First-principles data

HSE12s gives VGaRu2 (space group P4/mmm) a lowest zone-center optical phonon frequency (negative if imaginary) of 149.7 1/cm. DFT (PBEsol) predicts that AuPtRhTi (space group Pmmm, #47) (at the lattice parameters of ZrRhPtAu) has a lowest zone-center optical phonon frequency (negative if imaginary) of -46.32 1/cm. DFT (PBEsol) predicts that LuSb2O4Cl (space group P4/mmm, #123) has a lowest zone-center optical phonon frequency (negative if imaginary) of 73.12 1/cm, a mean clamped-ion dielectric constant of 6.277 and a n_avg (long-wavelength limit, mean over directions) of 2.506. MACE-MPA-0 (machine-learned potential) gives GaAlMg3S6 (space group R3m, #160) a lowest zone-center optical phonon frequency (negative if imaginary) of 31.81 1/cm.